[rVV10] NbSn2S6 (space group R-3) (remark: without LO-TO splitting): highest phonon wavenumber at q = 0 (without LO–TO splitting) = 321 cm^-1
[r2SCAN] zirconium digermanide (ZrGe2) (space group P6222): enthalpy of formation = -0.51 eV per atom
[r2SCAN] lithium orthoniobate (Li3NbO4) (space group Pmn21), (010) face, thickness t = 11.2 Å: surface energy = 0.51 J/m^2
[PBEsol] In4Ga2As3Sb3 (space group P3m1), neutral Sb vacancy (site 2 of 3), 36-atom cell, from the pure elements (remark: doubtful): formation energy E_f = 1.37 eV
[r2SCAN+rVV10] Hf2ZrSnSeS7 (space group P1): excess enthalpy over a mechanical mixture of C2/m Hf2ZrSnSe8 and C2/m Hf2ZrSnS8 = -1.501 meV/atom
[RPA@r2SCAN] TiAuAlGa (space group Pmmm): excess enthalpy over a mechanical mixture of P4/mmm TiAuAl2 and P4/mmm TiAuGa2 = 0.927 meV/atom
[r2SCAN] TiVSi4 (space group C2/m), neutral Si vacancy (next to 4 Si, 1 Ti and 3 V), 36-atom cell: average nearest-neighbor outward relaxation at the defect site = -0.025 Å, maximum change in position of a host atom = 0.203 Å
[r2SCAN-L] Mg2Ir3Zn3 (space group Amm2), neutral N in an interstitial position (N_i), calculated in a cell of 24 atoms: near-Fermi-level density of states (DOS, window half-width ≈ 0.4 eV) = 0.497 states/eV per atom